{"compound": "hexagonal La2O3", "space_group": "P-3m1", "system": "Zr_La–F_O center, charge -1, spin 1/2, on the O site with 6 La at a mean 2.73 Å, about C1 symmetry, nucleus: La with 6 O at 2.35 to 2.93 Å and 1 F at 2.77 Å, with the most spin", "method": "hybrid DFT (HSE06)", "remark": "the cell is far too small for this state; the isotropic part lacks core polarization", "smallest-magnitude principal value of the ¹³⁹La hyperfine tensor [MHz]": 23.0, "lanthanum-139 principal hyperfine constant A2 (second largest in magnitude) [MHz]": 23.5, "largest-magnitude principal value of the ¹³⁹La hyperfine tensor [MHz]": 47.9}